First-principles data

formula & system & method & d_Er–O (2 nearest O) [Å] & harmonic erbium–oxygen stretch constant for the 2 closest oxygen atoms [eV/Å²] & 3rd to 6th shortest Er–O interatomic distance [Å] & spring constant for stretching between erbium and the 3rd to 6th closest oxygen atoms [eV/Å²] \\
\hline
rutile stannic oxide & erbium-on-tin substitution, defect charge of -1 & PBEsol & 2.16 & 6.1 & 2.19 & 5.7 \\